## InGaZnO4 (amorphous, low density, 4.75 g/cm³), O atom (neighbours Ga at 1.80 Å (which has 4 O), In at 2.17 Å (5 O), In at 2.29 Å (5 O)), defect-free, quenched sample 6, 1 eV broadening, energy scale calibrated to ZnO's measured peak
LAK with a full core hole on r2SCAN geometries results
remark: such values missed their lab check; a learned potential made the glass
oxygen K-edge photoabsorption onset (defined by σ reaching 0.25 Mb): 531.03 eV
absorption-weighted mean photon energy ⟨E⟩ at the O K edge from 528 to 548 eV: 538.37 eV
O K-edge XANES peak energy (peak 1 of 4): 532.6 eV
E_peak (O K-edge XAS, 2nd of 4 peaks): 535.2 eV
E_peak (O K-edge absorption, peak 3 of 4): 538.6 eV
energy of the 4th of 4 peaks in the oxygen K-edge X-ray absorption spectrum: 543.7 eV